With PBEsol, we obtain for KFeO6Cl [P312, trigonal] an E_f of -0.58 eV atom⁻¹.